compound & space group & system & method & remark & result \\
\hline
In$_{2}$SiS$_{3}$ & P-1, no. 2 & - & rVV10 & - & reciprocal of the direction-averaged inverse hole effective mass 0.553 mₑ; Voigt–Reuss–Hill shear modulus 7.19 GPa; VRH Young's modulus 19.24 GPa; Poisson's ratio (Voigt–Reuss–Hill average) 0.338 \\
FeAl & Pm-3m & Cu substituting for Fe, 1 in 16 & r²SCAN & doubtful & electronic density of states near the Fermi level (within about 0.4 eV) 0.838 states/eV per atom; spin polarisation near the Fermi level -44.83 %; net spin magnetisation per cell 11.68 μ_B; maximum local spin moment 2.634 μ_B \\
Ca$_{5}$Pd$_{4}$Ag(110) slab & P4/mmm, no. 123 & thickness t = 9.9 Å & GGA-PBEsol & - & specific surface energy 0.76 J m⁻² \\
K$_{2}$PdS$_{2}$ & - & (100)-oriented slab, about 9 Å thick, with sodium in place of the outermost potassium & r²SCAN & - & electron work function 3.32 eV \\
YTl$_{2}$InBr$_{6}$ & R3, no. 146 & Hg at the In position, sublattice concentration 1/4 & DFT-LDA & - & theoretical maximum bandgap in the neighbourhood of the Fermi energy 2.000 eV; theoretical energy separation between the highest filled and lowest empty states 0.000 eV \\
Sr2Ga3Al & P-6m2 & Sn substituting for Ga (site 2 of 3), 1 in 12 & r²SCAN & - & electronic density of states near the Fermi level (within about 0.4 eV) 0.380 states/eV per atom \\
KBiSTe(11-20) slab & R3m, no. 160 & thickness t = 8.6 Å & r²SCAN & - & E$_{vac}$ − E$_{VBM}$ 4.61 eV \\
Zr$_{3}$Ir$_{2}$RhGa$_{3}$(10-10) slab & P-62m, no. 189 & thickness t = 6.2 Å & HISS & - & electron work function 3.71 eV \\